Calculations on Rh substituting for In in bixbyite In$_2$O$_3$ (charge +1, spin 1/2, on the In site with 6 O at a mean 2.18 Å, about Ci symmetry, nucleus: In with 6 O at 2.11 to 2.29 Å, 3.34 Å from the atom with the most spin, mean of 2 alike) with PBEsol on HSE06 geometries yield a spin density integrated over the atom's Voronoi cell of 0.011 electrons.
Calculations on the gas-phase dissociation GaMe3(SMe2) → GaMe2(SMe2) + CH3 with CCSD(T)//ωB97X-D3(BJ) (remark: not checked against measurements) yield a dissociation energy at 0 K of 3.30 eV.
Calculations on the reactant complex of the gas-phase protolysis TaBr3F2 + HF → TaBr2F3 + HBr (singlet) with r²SCAN-D4//ωB97X-D3(BJ) (remark: not checked against measurements) yield an enthalpy at 298 K with respect to the infinitely separated reactants of -32.2 kJ mol⁻¹.
Calculations on an H atom (neighbours Ga at 1.65 Å (which has 3 O), In at 1.95 Å (5 O); nearest O at 2.58 and 2.62 Å) at an O vacancy with one H 3.0 Å away (charge 0; as H on metal; the missing O was bonded to 2 In, 1 Ga and 1 Zn; the metals nearest to the vacant site are In at 1.9 Å, In at 2.0 Å, In at 2.6 Å, In at 2.9 Å and In at 3.4 Å) in a-InGaZnO (In:Ga:Zn = 2:3:1) with r²SCAN (remark: a learned potential made the glass; the structure isn't a minimum in HSE06; this form is never the stable one in HSE06) yield a local s spin magnetization inside the PAW sphere of 0.004 electrons.
Calculations on Bi substituting for Y in cubic Y$_2$O$_3$ (charge -1, spin 1/2, on the Y site with 6 O at a mean 2.28 Å, about C3 symmetry, nucleus: O with 4 Y at 2.25 to 2.32 Å, 5.69 Å from the atom with the most spin, mean of 3 alike) with HSE (remark: this charge is never the stable one) yield a smallest-magnitude principal value of the ¹⁷O hyperfine tensor of -1.00 MHz, an oxygen-17 hyperfine interaction tensor eigenvalue with the middle absolute value of -1.04 MHz, a ¹⁷O A-tensor eigenvalue of largest magnitude of -1.90 MHz and a core-polarisation term of the isotropic ¹⁷O HFCC of 0.15 MHz.
Calculations on Co in place of Mo at the CSL interface of tetragonal MoSi$_2$(110) with β-Si$_3$N$_4$(0001) (one impurity atom per 0.53 nm², near-coincidence match of 3:1 surface cells, in-plane rotation 29.9°, misfit accommodated by straining Si$_3$N$_4$ 3.1% and 2.8%) with r²SCAN (remark: not checked against measurements; an idealized interface, with no sites tried inside the Si3N4) yield an impurity segregation energy at the most favourable site with respect to a substitutional lattice site in bulk MoSi$_2$ (negative = exothermic) of -2.95 eV.
With ωB97M-V/C-PCM//B3LYP-D4, we obtain for water-mediated scission of the Si-Si σ bond in SiH$_3$-SiH$_3$ in the aqueous phase (silicon cluster model) (neat H₂O, direct path not via an adduct, 2 added explicit H₂O) (remark: this method missed its lab check) a Δ‡G at 25 °C (greatest increase from the reactants or any preceding local minimum) of 155.6 kJ mol⁻¹ and a log₁₀(k$_{TST}$/s⁻¹) per bond (pure H₂O, 25 °C) of -14.5.
With r²SCAN+rVV10, we obtain for the reaction Si-O + H2S → Si-SH + H-O of one molecule with one Si-O bond in HfSiO$_4$ in the amorphous state (one representative site, d(Si–O) = 1.62 Å, ∠Si–O–Si = 138°, attacked Si bound to 4 O, leaving O to 2 Si) (remark: a learned potential made the glass) a zero-point shift in the energy of the molecular precursor state at the bond (free gas and empty glass as reference) of 0.12 eV and a ΔZPE‡ relative to the separated gas molecule and glass host of 0.01 eV.
Calculations on the band of the antisymmetric C-H stretch of CH3 bonded to Si (6 modes per cell) at the reacting site before the step O-SiMe3* + SiH(NMe2)3 → O-SiH(NMe2)2* + SiMe3(NMe2) (earlier: SiMe3(NMe2) binds at O-H and loses NMe2 as HNMe2) on SiO$_2$(101) (α-cristobalite, 4.9 single silanols/nm²) (cell covering 1.6 square nanometres) with r²SCAN+rVV10 (remark: such values missed their lab check in r2SCAN+rVV10) yield a minimum harmonic wavenumber among the band's modes of 3089 cm^-1, a highest harmonic frequency in the band of 3098 cm^-1, a harmonic vibrational frequency for an electric field normal to the surface of 3097 cm^-1 and a harmonic wavenumber ν̃ probed by an in-plane electric field of 3091 cm^-1.
Calculations on a Ga atom (bonded to 4 O; 2.99 Å from the defect) at an O vacancy with one H 2.3 Å away (charge -1; as H on metal; the missing O was bonded to 3 Ga; the metals nearest to the vacant site are Ga at 1.0 Å, Ga at 1.7 Å, Ga at 3.0 Å, Ga at 3.5 Å and Ga at 3.6 Å) in Ga$_2$O$_3$ in the amorphous state with r²SCAN (remark: such values missed their lab check; a learned potential made the glass; metals trap two of the electrons; includes a lasting rearrangement of the glass) yield a ⁷¹Ga QCC (C_Q) of 11.7 MHz and a quadrupolar asymmetry parameter η$_Q$ of 0.44.
Calculations on an ordered monolayer of the carboxylic acid C19H38O2 (R-COOH → RCOO* + ½ H2, R = octadecyl) on (0001) face of bare rhenium (molecules packed at 4.36 per nm², 2 to a cell) with rev-vdW-DF2 yield a number of tail bonds in the gauche conformation of 0 per cell, an average number of bonds anchoring the adsorbate to the surface of 2 per molecule and an average O–Re bond length (molecule–surface) of 2.14 Å.
Calculations on Cl bound to the C vacancy in V$_2$AlC (space group #194) (Cl adjacent to 6 V, relative to the defect-free crystal and gas-phase Cl$_2$, pure C as reservoir for the removed C) with r²SCAN (remark: not checked against measurements) yield a solution energy without ZPE correction of 3.80 eV and a ZPE-corrected solution energy of 3.86 eV.
Calculations on Zn substituting for La in hexagonal La$_2$O$_3$ (space group #164) (charge 0, spin 1/2, about Cs symmetry, nucleus: O with 1 Zn at 2.01 Å and 3 La at 2.43 to 2.53 Å, 3.11 Å from the atom with the most spin, mean of 2 alike) with DD-PBE0 on HSE06 geometries (remark: a lower, rearranged state exists) yield a ¹⁷O isotropic hyperfine coupling constant of -3.27 MHz, a ¹⁷O anisotropic hfi parameter (A∥ − a)/2 of -5.25 MHz, a nuclear quadrupole coupling constant of ¹⁷O of -2.83 MHz and a spin density integrated over the atom's Voronoi cell of 0.029 electrons.
Calculations on the etch step (*N)3Si(NH2) + HCl(g) → (*N)2SiCl(NH2) + *NH (HCl breaking the Si-N back bond) on β-Si$_3$N$_4$(10$\bar{1}$0) with a mixed termination of 4.5 NH$_2$ nm⁻² and 4.5 NH nm⁻² (computational cell spanning 1.32 nm² in the surface plane) with r²SCAN+rVV10 (remark: the saddle covers only a later part of the step; charges from the smooth valence density) yield a total Bader charge Q of the gas-derived atoms in the TS structure of -0.25 e.
With PBEsol ΔSCF on r²SCAN+rVV10 geometries, we obtain for a C atom (bonded to O and Mo; one of 2 alike) of intact adsorbed Mo(CO)6 on bare Ta(110) (coverage 0.81 per nm²) (remark: not checked against measurements) a C 1s core-level shift (work function of the adsorbate-free surface added) with respect to C bound to O and Mo in gaseous molybdenum hexacarbonyl of -2.70 eV.
With r²SCAN, we obtain for migration of the Na interstitial in ZrSi$_2$ (space group #63) (cell edges c, a, b in order of increasing length) a Bader atomic charge of sodium in the transition-state configuration of 0.69 e, a magnetic moment of Na at the transition state of 0 μ_B, a relaxation volume ΔV$_{rel}$ at the transition state of 25.0 Å^3, a shortest Na–Si separation in the transition-state geometry of 2.39 Å and a shortest Na–Zr separation in the transition-state geometry of 2.83 Å.